First-principles data

compound; space group; system; functional; remark; ΔEB(P 2p) relative to the perfect crystal [eV]
zinc-blende GaP; F-43m; S on P's site next to interstitial H, charge 0, atom: P with 4 Ga at 2.33 to 2.37 Å, 2.8 Å from the defect; HSE06 ΔSCF on r²SCAN geometries; "such values missed their lab check, which had only other elements; one k-point can split like atoms by about 0.3 eV"; -0.15